We ran PET-MAD-S 1.6+D3(BJ) (machine-learned potential) on HgCd$_3$S$_2$Te$_2$ (space group P3m1) (remark: without LO-TO splitting) and found that its highest-frequency Γ mode without LO–TO splitting is 273 1/cm.